Calculated properties

Q: What does r2SCAN+U shifted to the HSE06 gap give for cubic K2LiUBr6 (Fm-3m, #225)?
A: The direct absorption at 589 nm is 0.00 per μm and the efficiency of an ideal solar cell 0.5 μm thick by direct absorption is 4.7 %.

Q: What does r2SCAN shifted to the HSE06 gap give for cubic NaSrTlSn (F-43m, #216)?
A: The direct absorption at 589 nm is 88 per μm and the efficiency of an ideal solar cell 0.5 μm thick by direct absorption is 7.3 %.